formula; space group; method; magnetic moment [μB/atom]
RbKBa5Nb8O26; P4/mmm; r2SCAN meta-GGA; 0.00
Sr5Ge2Te2; Cmce; r2SCAN meta-GGA; 0.00